triclinic V$_2$Si$_2$O$_7$ in P$\bar{1}$, at 600 K | r2SCAN+U | cubic anharmonic force as a percentage of the harmonic force at classical thermal displacements: 18 | percentage share of four-phonon interactions in the scattering of heat-conducting phonons: 21 | percentage contribution of tunneling to thermal conductivity: 19
monoclinic NbVO$_4$ in C2/m | r2SCAN+U | average on-site IFC (Nb): 548 N/m | average on-site IFC (V): 299 N/m | average on-site IFC (O): 224 N/m